Simulation summary

Compound  Symmetry  System  Theory  Theoretical band gap [eV]
MnRhP  Pnma, No. 62  (001) surface, 14.0 Å film  HSE  0.00